Within r²SCAN ΔSCF on HSE06 geometries, a Si atom (bonded to 1 O at 1.66 Å and 3 Si at 2.34 to 2.39 Å; 2.4 Å from the defect's centre; 3.5 Å into the Si from the interface) at a Si vacancy (charge +2; 2.1 Å into the Si from the interface) in a stack of SiO2 on Si(001) under 1.5% biaxial tensile strain (remark: atoms' shifts narrowly missed their lab check; one small model of the interface; atoms move off their sites; the frozen core made Si's shifts 12% too large in test molecules) is found to have a Si 2p core-level shift relative to the mean binding energy inside defect-free Si of 1.55 eV.
A Si atom (bonded to 1 O at 1.64 Å, 2 C at 1.90 to 1.98 Å and 1 Si at 2.40 Å; 1.9 Å from the defect's centre; 0.6 Å into the 4H-SiC from the interface at the Si face (0001) of 4H-SiC) at a C vacancy (charge -2; 1.3 Å into the 4H-SiC from the interface at the Si face (0001) of 4H-SiC) in a stack of SiO2 on the polar planes of SiC (4H polytype) was studied in PBEsol ΔSCF on HSE06 geometries (remark: atoms' shifts narrowly missed their lab check; one small model of the interface; the frozen core made Si's shifts 12% too large in test molecules), where its XPS binding-energy shift of Si 2p from the same atom's defect-free value equals -1.80 eV, its contribution of initial-state effects to the silicon 2p XPS shift compared with the same atom without the defect equals -1.48 eV and its Si 2p chemical shift due to final-state effects, relative to the same atom in the defect-free system equals -0.32 eV.
Within r²SCAN ΔSCF on HSE06 geometries, a Si atom (bonded to 2 O at 1.64 to 1.66 Å, 1 Si at 2.31 Å and 1 Ge at 2.33 Å; bonded to the added O; 0.7 Å into the Si0.75Ge0.25 from the Si0.75Ge0.25/SiO2 interface at the channel's upper face) at a Si dangling bond (backed by one Ge, one O and one Si) with added OH (charge 0; 0.2 Å into the amorphous SiO2 from the Si0.75Ge0.25/SiO2 interface at the channel's upper face) in a stack of HfO2/SiO2 on Si0.75Ge0.25(001) strained to Si (remark: atoms' shifts narrowly missed their lab check; one small model of the interface; the alloy is an ordered stand-in; the frozen core made Si's shifts 12% too large in test molecules) is found to have a Si 2p BE shift (reference: mean line position inside defect-free Si0.75Ge0.25) of 1.50 eV.
Within r²SCAN ΔSCF, the complex formed by Si on the Y site and Zr on the Y site in cubic Y2O3 (charge -2, on the Y site with 6 O at 2.25 to 2.33 Å and the Y site with 6 O at 2.28 Å, atom: Si with 2 O at 1.77 to 1.81 Å, part of the defect) (remark: such values missed their lab check; the frozen core may make Si's shifts 10 to 20% too large) is found to have a Si 2p BE shift referenced to the silicon-on-yttrium defect with charge +1 of -4.22 eV, a Si 2p BE shift due to initial-state effects, relative to the Si-on-Y defect at q = +1 of -3.09 eV and a final-state contribution to the Si 2p core-level shift relative to Si on the Y site in charge state +1 of -1.13 eV.
A Si atom (bonded to 1 F at 1.60 Å and 3 Si at 2.32 to 2.34 Å; bonded to the added F; 1.1 Å into the Si from the interface) at a Si dangling bond (backed by three Si, a model of the Pb1 centre) with added F (charge 0; 0.4 Å into the Si from the interface) in a stack of Si4O5N2-on-silicon system with (001) substrate orientation was studied in HSE06 ΔSCF (remark: atoms' shifts narrowly missed their lab check; one small model of the interface; the frozen core made Si's shifts 12% too large in test molecules), where its Si 2p core-level shift relative to the mean binding energy inside defect-free Si equals 0.97 eV.
Within HSE06 ΔSCF on r²SCAN geometries, the complex formed by Ge on the Zr site and Si on the Zr site in monoclinic ZrO2 (charge -2, atom: Si with 4 O at 1.62 to 1.69 Å, part of the defect) (remark: such values missed their lab check; the frozen core may make Si's shifts 10 to 20% too large) is found to have a Si 2p BE shift referenced to the silicon-on-zirconium defect with charge 0 of -0.79 eV.
Within HSE06 ΔSCF, a Si atom (bonded to 4 N at 1.72 to 1.78 Å; 2.7 Å from the defect's centre; 3.8 Å into the amorphous Si3N4 from the interface) at an N vacancy (charge +1; 1.6 Å into the amorphous Si3N4 from the interface) in a stack of Si3N4-on-silicon system with (001) substrate orientation (remark: atoms' shifts narrowly missed their lab check; one small model of the interface; the frozen core made Si's shifts 12% too large in test molecules) is found to have a XPS binding-energy shift of Si 2p from the same atom's defect-free value of 0.55 eV.
The complex formed by B on the Si site and Cl on the C site in 4H-SiC (P6_3mc) (4H polytype, charge 0, on the C site with 4 Si at 1.88 to 1.90 Å and the Si site with 4 C at 1.88 to 1.89 Å, atom: Si with 3 C at 1.85 Å and 3 Si at 2.48 to 2.49 Å, 2.6 Å from the defect) was studied in HSE06 ΔSCF on r²SCAN geometries (remark: such values missed their lab check; the frozen core may make Si's shifts 10 to 20% too large), where its silicon 2p core-electron binding energy minus its value at the same site in the defect-free lattice equals -1.27 eV and its Si 2p core-level binding energy shift relative to the average over Si sites in the perfect crystal equals -1.29 eV.
A Si atom (bonded to 3 O at 1.62 to 1.65 Å and 1 Si at 2.39 Å; 1.2 Å from the defect's centre; 6.1 Å into the amorphous HfSiO4 from the interface) at an O vacancy (charge 0; 5.7 Å into the amorphous HfSiO4 from the interface) in a stack of HfSiO4 on Si(001) was studied in PBEsol ΔSCF on HSE06 geometries (remark: atoms' shifts narrowly missed their lab check; one small model of the interface; the frozen core made Si's shifts 12% too large in test molecules), where its XPS binding-energy shift of Si 2p from the same atom's defect-free value equals -0.52 eV, its contribution of initial-state effects to the silicon 2p XPS shift compared with the same atom without the defect equals -0.10 eV and its Si 2p chemical shift due to final-state effects, relative to the same atom in the defect-free system equals -0.42 eV.
A Si atom (bonded to 3 O at 1.63 to 1.65 Å and 1 Si at 2.36 Å; 1.5 Å from the defect's centre; 4.3 Å into the amorphous SiO2 from the interface at the N face (000-1) of GaN) at an O vacancy (charge 0; 4.1 Å into the amorphous SiO2 from the interface at the N face (000-1) of GaN) in a stack of SiO2 on the polar faces of GaN was studied in r²SCAN ΔSCF on HSE06 geometries (remark: atoms' shifts narrowly missed their lab check; one small model of the interface; the frozen core made Si's shifts 12% too large in test molecules), where its Si 2p CLS vs. mean BE inside defect-free a-SiO2 equals -0.89 eV.
Within HSE06 ΔSCF, a Si atom (bonded to 1 H at 1.47 Å, 2 O at 1.62 to 1.76 Å and 1 Si at 2.31 Å; bonded to the added H; 0.2 Å into the Si0.75Ge0.25 from the interface) at interstitial H (charge +1; 0.4 Å into the amorphous SiO2 from the interface) in a stack of SiO2 on the (001) surface of Si0.75Ge0.25 constrained in plane to the silicon lattice (remark: atoms' shifts narrowly missed their lab check; one small model of the interface; the alloy is an ordered stand-in; includes a wider rearrangement of the stack; the frozen core made Si's shifts 12% too large in test molecules) is found to have a Si 2p BE shift (reference: mean line position inside defect-free Si0.75Ge0.25) of 2.81 eV.
Within r²SCAN ΔSCF on HSE06 geometries, a Si atom (bonded to 1 H at 1.45 Å and 3 O at 1.63 to 1.64 Å; bonded to the added H; 0.2 Å into the amorphous SiO2 from the interface) at interstitial H (charge -1; 0.4 Å into the amorphous SiO2 from the interface) in a stack of amorphous SiO2 with an amorphous HfO2 overlayer (remark: atoms' shifts narrowly missed their lab check; one small model of the interface; includes a wider rearrangement of the stack; the frozen core made Si's shifts 12% too large in test molecules) is found to have a XPS binding-energy shift of Si 2p from the same atom's defect-free value of -0.92 eV.